Simulation summary

PBEsol+D3(BJ) run on theta-Al2Cu in I4/mcm, (100) surface, 9.0 Å film finished: work function Φ = 4.20 eV
DFT-PBEsol run on ZnO in I4/mmm, Fe substituting for Zn, under -0.8% of biaxial strain in the (001) plane, 25% Fe finished: calculated electronic gap between occupied and empty levels = 0.000 eV
PET-OMAD-S (machine-learned potential) run on Ga₂AlAs₃ in Cmc2₁, orthorhombic finished: volume = 22.8 A^3/atom
DFT-PBE run on Cd₅HgSTe₅ in P3m1, trigonal, Sb_Te defect (site 5 of 5), 1 of 15 replaced finished: substitution energy E_sub = 1.55 eV
DFT-PBEsol run on lonsdaleite Si (0001) surface, 19.1-Å-thick slab passivated with hydrogen finished: calculated smallest direct gap = 1.061 eV; vs experimental value: bulk Si (Fd-3m): smallest direct gap 3.3 eV (298 K)
PET-MAD-S 1.6 (machine-learned potential) run on Hf2SiSn in P21/m, (010) surface, 5.9 Å film finished: surface energy γ = 1.52 J/m^2
RPBE run on FeCoTe₂ (100) surface in Imm2, orthorhombic, 3.9 Å thick film (remark: doubtful) finished: mean density of states in a window of roughly ±0.2 eV centred on EF = 0.968 states/eV per atom, DOS spin polarization near EF = -10.35 %, largest local magnetic moment (spin contribution) = 2.434 Bohr magnetons
PET-OMat-S (machine-learned potential) run on Al₆AsP₅ in Cm, monoclinic finished: G_Hill = 45.77 GPa, Young's modulus (Voigt–Reuss–Hill average) = 115.3 GPa, highest Gamma-point phonon wavenumber of the calculated cell = 426.9 1/cm, mixing energy relative to AlP and AlAs in the F4̄3m structure = 2.323 meV/atom, VRH Poisson's ratio = 0.260, empirically estimated Vickers hardness = 6.911 GPa
DFT (LDA) run on rutile MoO2 in P42/mnm, (001) surface, 6.7 Å film finished: mean distance to the closest neighbouring atom = 1.894 Å, slab thickness between the outermost nuclei = 5.160 Å
rev-vdW-DF2 run on Be₂Br₃Cl in Cm, monoclinic finished: hole effective mass (harmonic mean over directions) = 2.962 m_0, mixing energy relative to BeCl₂ and BeBr₂ in the Ibam structure = 2.811 meV/atom
DFT-PBE run on Zn₆S₅Te in P3m1, trigonal, Sb_Zn defect (site 2 of 6), 1 of 18 replaced finished: net magnetic moment of the simulation cell (spin only) = 1 Bohr magnetons, largest local magnetic moment (spin contribution) = 0.279 Bohr magnetons
DFT (LDA) run on Fe₂CoNi (110) surface in Pmmm, orthorhombic, 4.0 Å thick film (remark: doubtful: it includes the strain energy of another functional's geometry) finished: surface energy γ = 3.03 J/m^2